First-principles data

1. unsupported (001) nanosheet comprising 6 cationic layers of t-Hf0.5Zr0.5O2 (P42/nmc), indexed using lattice parameters 3.6, 3.6 and 5.2 Å, Hf planes alternating with Zr planes, 2 exchange(s) of type O → 2 F per 26 Å² on each of the two surfaces: r²SCAN+rVV10 (remark: not checked against measurements; the film left that phase as it relaxed, and what it became depends on the search) effective coordination number (ECN) in cation layer 1 from the surface, top and bottom averaged 7.6, effective coordination number (ECN) in cation layer 2 from the surface, top and bottom averaged 6.8, effective coordination number (ECN) in cation layer 3 from the surface, top and bottom averaged 7.2
2. a free-standing (101) film of 4 cation layers cut from polar orthorhombic (Pca21) ZrO2, polar axis c, with 1 × (F⁻ added on the positive face and O replaced by F on the negative face) per 37 Å² cell: r²SCAN+rVV10 (remark: not checked against measurements) effective coordination number (ECN) in cation layer 1, counting from the positively polarised face 5.1, effective coordination number (ECN) in cation layer 2, counting from the positively polarised face 6.6, effective coordination number (ECN) in cation layer 3, counting from the positively polarised face 6.8, effective coordination number (ECN) in cation layer 4, counting from the positively polarised face 5.0
3. freestanding (101)-oriented monoclinic HfO2 (P21/c) thin film with a thickness of 12 cation layers, unpassivated: r²SCAN+rVV10 (remark: not checked against measurements) effective coordination number (ECN) in cation layer 1 from the surface, top and bottom averaged 4.8, effective coordination number (ECN) in cation layer 2 from the surface, top and bottom averaged 5.9, effective coordination number (ECN) in cation layer 3 from the surface, top and bottom averaged 6.7, effective coordination number (ECN) in cation layer 4 from the surface, top and bottom averaged 6.7, effective coordination number (ECN) in cation layer 5 from the surface, top and bottom averaged 6.7, effective coordination number (ECN) in cation layer 6 from the surface, top and bottom averaged 6.7